Computed values

ZnRuCoTi (#216)
functional: r2SCAN meta-GGA
number of 3d electrons per zinc atom in filled states: 9.9
occupied Zn 3d band center relative to the Fermi level: -6.84 eV

CaRb2H4 (#139)
functional: r2SCAN meta-GGA
elastic stiffness constant C11: 42.2 GPa
elastic stiffness constant C12: 7.7 GPa
elastic stiffness constant C13: 8.4 GPa
elastic stiffness constant C33: 36.7 GPa
elastic stiffness constant C44: 10.5 GPa
elastic stiffness constant C66: 14.7 GPa